DFT results

GaSb2Se (space group C2/m), relaxed from C2/m by HSE06 -> computed E_gap 0.67 eV
Al2InP5Sb2 (space group C222_1) by SevenNet-0 (machine-learned potential) -> heat of formation -0.20 eV atom⁻¹
Co7Pt (space group Fm-3m), biaxially strained by +2% in the (001) plane by PET-OMat-S (machine-learned potential) -> strain energy Es 6.265 meV atom⁻¹, ⟨σ∥⟩ (tension positive) 4.151 GPa
HfScY2Zn12 (space group P-6m2) by r2SCAN -> computed E_gap 0.00 eV